Simulation summary

Within RPBE//rev-vdW-DF2, an adlayer of WCp on Si-terminated tetragonal WSi2(112) (lateral cell area: 1.66 nm²) (remark: not checked against measurements) is found to have an average formation energy per adsorbed species at 4.2 per square nanometre, referred to solid tungsten and the gases CH4 and H2 of 6.52 eV.
An O atom (bonded to 3 In and 1 Zn; 3.65 Å from the defect) at interstitial H (charge +1; as a hydroxyl; nearest metals Zn at 2.2 Å, Zn at 2.3 Å, In at 2.7 Å, In at 2.7 Å and In at 2.8 Å) in amorphous mixed oxide of indium, gallium and zinc in the atomic proportions 4:1:1 was studied in LAK on r2SCAN geometries (remark: such values missed their lab check; a learned potential made the glass; includes a lasting rearrangement of the glass; the sign means little, as η is near 1), where its NQCC C_Q for ¹⁷O equals 1.26 MHz.
Within transition-state theory on r2SCAN+rVV10, the etch step H2O2(g) → H2O (near the surface, with no covalent bond to it) + O (on a further Si and its neighbour Si), with the surface's Si-Si parted (the first reaction of H2O2 near the Si-Si dimer bond of (*Si)2(*SiH)SiH; biaxially strained by +2%) on Si(100)-(2×1), with one H on each dimer atom (1.23 nm² cell) (remark: this method missed its lab check on barriers; another bond may react more easily) is found to have a log base 10 of the number of barrier crossings per second per open site from the gas at 25 °C and 1 Torr of -5.4, a log base 10 of the number of barrier crossings per second per open site from the gas at 250 °C and 1 Torr of -2.1, a log base 10 of the number of barrier crossings per second per open site from the gas at 600 °C and 1 Torr of -0.1, a log10 of the elementary-step rate constant in s⁻¹ from the adsorbed state at T = 25 °C of -0.4, a log10 of the elementary-step rate constant in s⁻¹ from the adsorbed state at T = 250 °C of 4.7 and a log10 of the elementary-step rate constant in s⁻¹ from the adsorbed state at T = 600 °C of 7.5.
Within r2SCAN, Co segregated at the Σ5 (310)[001] symmetric tilt grain boundary in fcc Cu (one Cu atom replaced by solute per 0.81 nm² of GB, 1.1 Å from the boundary plane) (remark: this method missed its lab check) is found to have an energy change on moving the solute from a substitutional site in bulk Cu to the segregation site of 0.11 eV.
As-doped Si (Fd-3m, 3.12 at.% substitutional As, 1.5×10²¹ cm⁻³) (neutral dopants on a regular lattice, r2SCAN cell of the dopant-free crystal, SOC off) was studied in HSE06 on r2SCAN geometries (remark: not checked against measurements), where its Fermi level relative to the conduction band minimum in the rigid-band model of the undoped host with the same number of electrons equals 0.358 eV and its density of states at the Fermi energy for a rigid-band model of the pristine host with equal electron density equals 7.6e+21 per eV per cm³.
Within RPBE, N diffusing interstitially in Co (cobalt metal) in Fm-3m (ferromagnetically ordered) (remark: this method missed its lab check on diffusivities) is found to have a migration barrier for 3D diffusion without ZPE correction of 1.46 eV and a zero-point-corrected energy barrier to three-dimensional migration of 1.44 eV.
Within r2SCAN on HSE06 geometries, a nearest-neighbor N(O)–C(O) pair in α-quartz silicon dioxide in P3_221 (charge 0, spin 1/2, about C1 symmetry, nucleus: Si with 4 O at 1.61 Å, 4.4 Å from the atom with the most spin) (remark: the isotropic part lacks core polarization) is found to have an isotropic part of the ²⁹Si hyperfine tensor of -8.37 MHz and an axial component b of the ²⁹Si hyperfine tensor (A∥ = a + 2b) of -0.67 MHz.
Within HSE06 on r2SCAN geometries, a Zn atom (neighbours O at 1.92, 2.00 and 2.08 Å; H at 1.67 Å; nearest metal Ga at 2.95 Å; 1.67 Å from the defect) at interstitial H (charge -1; as H on metal; nearest metals Zn at 1.7 Å, In at 2.1 Å, Zn at 2.9 Å, In at 2.9 Å and Ga at 3.3 Å) in InGaZnO4 in a low-density amorphous state at 4.75 g/cm³ (remark: such values missed their lab check; a learned potential made the glass; usually not the lowest form at this charge) is found to have a zinc-67 quadrupolar coupling C_Q of 13.2 MHz and a quadrupolar asymmetry of 0.79.
the aqueous cleavage of the Si-Si bond of Si(GeH3)2(OH)-SiH3 (a cluster model of SiGe) by OH⁻ (3 further explicit waters, etchant at 1 mol/L, associative path) was studied in PBE0-D3(BJ)/SMD//B3LYP-D4 (remark: this method missed its lab check), where its G(reactant complex) − G(separated reactants) at 25 °C equals -16.9 kJ/mol, its Gibbs free energy change at 25 °C from the separated reactants to transition state 1 (Si-O bond-forming step) equals 46.7 kJ/mol, its ΔG(INT1, adduct) at 25 °C relative to separated reactants equals 9.5 kJ/mol, its relative Gibbs energy of TS2 (Si-Si cleavage, 25 °C, separated reactants = 0) equals 28.3 kJ/mol, its second-intermediate free energy referenced to the free reactants (bond broken, entering group bonded to the centre, 25 °C) equals 12.2 kJ/mol and its TS3 free energy referenced to the free reactants (H transfer, 25 °C) equals 9.9 kJ/mol.
the gas-phase dissociative electron attachment e⁻ + Ta(NtBu)F → Ta(NtBu)⁻ + F was studied in ωB97M-V//ωB97X-D3(BJ) (remark: not checked against measurements; spin-contaminated), where its 0 K thermochemical limit for the reaction equals 5.74 eV.
one Ne atom on free-standing graphene with a 21.8° tilt boundary of pentagons and heptagons was studied in RPBE-D3(0) on r2SCAN+rVV10 geometries (remark: r2SCAN+rVV10 missed its lab check on the few such cases measured; partly strain, at r2SCAN+rVV10's lattice constant), where its energy at the top of the permeation barrier, measured from the gas-phase level equals 13.03 eV and its permeation barrier height E(TS) − E(physisorbed) equals 13.06 eV.
Within r2SCAN+rVV10//rev-vdW-DF2, Ir(CH2CHCH2)(CO)3 on Ir(211) with 5.5 preadsorbed H atoms per nm² (lateral cell area: 1.82 nm²) (remark: the same calculation in rev-vdW-DF2 missed its lab check on clean surfaces; an adsorbed state may be short-lived; only a state on top of the layer, and a chemisorbed one may have been missed; it may split as it lands) is found to have a binding energy to the surface (negative if bound) of -0.69 eV.